Computed values

CrIS [Pmmn, No. 59] by DFT-HSE06 => calculated band gap 1.26 eV
HfPd [P4/nmm] by DFT-r2SCAN => calculated band gap 0.00 eV
BaHgSnSr [F-43m, No. 216] by DFT (LDA) (remark: doubtful: the gap is so narrow that the bands may be crossed or inverted) => calculated band gap 0.04 eV
titanium nitride bromide [R-3m, No. 166], cell parameters taken from ZrNBr by DSH => calculated band gap 2.63 eV
Bi₂In₉Sn [P4/mmm, No. 123], biaxial ε_∥ = -1%, (001) plane by DFT-PBEsol => calculated band gap 0.00 eV
CrH₆LiRb₂ [P-3m1, No. 164] by PBEsol+SOC => calculated band gap 2.21 eV
YbIn [Pm-3m] by DFT (LDA) => calculated band gap 0.00 eV
Li₄Sc₃Te₈Y [C2/m, No. 12] by DFT-HSE06 => calculated band gap 1.28 eV